compound	system	theory	remark	initial-state chemical shift of the O 1s binding energy from its mean in the defect-free film [eV]	initial-state chemical shift of the O 1s XPS binding energy from the same atom's defect-free value [eV]
InGaZnO4 in the amorphous phase	O atom (bonded to 2 In, 1 Ga and 1 Zn; 2.88 Å from the defect) at an O vacancy with one H 2.3 Å away (charge -1; as H on metal; the missing O was bonded to 3 In and 1 Ga; the metals nearest to the vacant site are In at 1.9 Å, In at 1.9 Å, Ga at 2.1 Å, In at 2.6 Å and Ga at 3.6 Å)	r2SCAN meta-GGA	not checked against measurements; a learned potential made the glass; it may ionize in a larger cell; metals trap two of the electrons, and in HSE06 such forms are almost never as stable as charge +1; without the cell's charged background, about 0.2 eV higher per unit of positive charge; with the core hole its sign may differ	-0.02	0.04